First-principles data

hexagonal AlZr₆Sn in P-6m2, No. 187, using the MgZr₆Sn cell parameters
functional: DFT-PBEsol
density of states within about 0.2 eV of the Fermi level: 0.682 states/eV per atom

rhombohedral Zr₃N₂ in R-3m, No. 166, at 3 GPa
functional: AM05
remark: doubtful: the average over energy may be far from the value at the Fermi level itself, and can even change the other way
density of states within about 0.2 eV of the Fermi level: 0.546 states/eV per atom

hexagonal CaPtP in P6₃/mmc, No. 194
functional: hybrid DFT (HSE06)
density of states within about 0.2 eV of the Fermi level: 0.365 states/eV per atom

cubic CaCu₄Cd in F-43m, No. 216
functional: DFT (r2SCAN)
density of states within about 0.2 eV of the Fermi level: 0.555 states/eV per atom

tetragonal Pd₂CuSn in I4/mmm, No. 139, (010) in-plane biaxial strain of -3%
functional: WC
density of states within about 0.2 eV of the Fermi level: 0.355 states/eV per atom
mean Fermi velocity: 8.737 10⁵ m/s

CaZnGa6 in P4/mmm
functional: WC
density of states within about 0.2 eV of the Fermi level: 0.331 states/eV per atom

orthorhombic W₃Cu in Immm, No. 71
functional: MS-PBEl
density of states within about 0.2 eV of the Fermi level: 0.678 states/eV per atom
mean Fermi velocity: 3.924 10⁵ m/s

trigonal HfTi₂SSe₅ in P3m1, No. 156
functional: r2SCAN+D3(BJ)
density of states within about 0.2 eV of the Fermi level: 0.144 states/eV per atom

B2 CoGa, under uniaxial strain of +2% in the [001] direction
functional: DFT (r2SCAN)
remark: doubtful: the average over energy may be far from the value at the Fermi level itself, and can even change the other way
density of states within about 0.2 eV of the Fermi level: 0.573 states/eV per atom
mean Fermi velocity: 2.792 10⁵ m/s

FeSi2 in P4/mmm
functional: hybrid DFT (HSE06)
density of states within about 0.2 eV of the Fermi level: 0.315 states/eV per atom
mean Fermi velocity: 3.065 10⁵ m/s

orthorhombic Cu₂PtNi in Pmmm, No. 47
functional: DFT-PBEsol
remark: doubtful: the average over energy may be far from the value at the Fermi level itself, and can even change the other way
density of states within about 0.2 eV of the Fermi level: 1.320 states/eV per atom

hexagonal Nb₄Cu₃ in P6/mmm, No. 191
functional: TASK
density of states within about 0.2 eV of the Fermi level: 0.808 states/eV per atom

tetragonal RhPt₂Sn in P4/mmm, No. 123
functional: DFT (r2SCAN)
density of states within about 0.2 eV of the Fermi level: 0.627 states/eV per atom
mean Fermi velocity: 3.055 10⁵ m/s

orthorhombic CoB in Pnma, No. 62, (001) in-plane biaxial strain of -0.8%
functional: r2SCAN+rVV10
density of states within about 0.2 eV of the Fermi level: 0.168 states/eV per atom
energy relative to the unstrained cell: 1.645 meV/atom
mean in-plane stress, positive in tension: -4.461 GPa

tetragonal NbMoN in P4/nmm, No. 129, (001) in-plane biaxial strain of -2%
functional: DFT (r2SCAN)
density of states within about 0.2 eV of the Fermi level: 0.263 states/eV per atom
energy relative to the unstrained cell: 21.67 meV/atom
mean in-plane stress, positive in tension: -14.22 GPa

orthorhombic NbTaW₂Si₂ in Fmm2, No. 42
functional: hybrid DFT (HSE06)
density of states within about 0.2 eV of the Fermi level: 0.547 states/eV per atom
shear modulus (Hill average): 121.0 GPa
Young's modulus (Hill average): 314.4 GPa
Poisson's ratio (Hill average): 0.299
longitudinal speed of sound in a polycrystal: 5.753 km/s
transverse speed of sound in a polycrystal: 3.079 km/s

rhombohedral Hf₂AlC in R-3m, No. 166, using the Hf₂GaC cell parameters
functional: DFT-PBEsol
density of states within about 0.2 eV of the Fermi level: 0.281 states/eV per atom
mean Fermi velocity: 5.903 10⁵ m/s

cubic ZrWMo₂ in Fm-3m, No. 225
functional: DFT (LDA)
density of states within about 0.2 eV of the Fermi level: 0.722 states/eV per atom
mean Fermi velocity: 6.747 10⁵ m/s

cubic MnGa in P2₁3, No. 198, at 15 GPa
functional: DFT (LDA)
density of states within about 0.2 eV of the Fermi level: 0.930 states/eV per atom
spin polarisation near the Fermi level: -15.86 %
largest spin moment on one atom: 1.876 μB

tetragonal LaPd₄Zn₂ in I4/mmm, No. 139
functional: DFT (r2SCAN)
density of states within about 0.2 eV of the Fermi level: 0.363 states/eV per atom

SiB in R3m, on the lattice of AlB
functional: MS-PBEl
density of states within about 0.2 eV of the Fermi level: 0.263 states/eV per atom
mean Fermi velocity: 13.38 10⁵ m/s

CdAg in I41/amd, on the lattice of AuAg
functional: PBEsol+D3(BJ)
density of states within about 0.2 eV of the Fermi level: 0.263 states/eV per atom
mean Fermi velocity: 13.86 10⁵ m/s

tetragonal MgZrCu in P4/nmm, No. 129
functional: hybrid DFT (HSE06)
density of states within about 0.2 eV of the Fermi level: 0.305 states/eV per atom

orthorhombic ZrRhNiCu in Pmmm, No. 47, +4.5% [001] uniaxial strain, lateral dimensions fixed
functional: DFT (r2SCAN)
density of states within about 0.2 eV of the Fermi level: 0.224 states/eV per atom
mean Fermi velocity: 3.570 10⁵ m/s
energy relative to the unstrained cell: 21.08 meV/atom
uniaxial stress, positive in tension: 10.37 GPa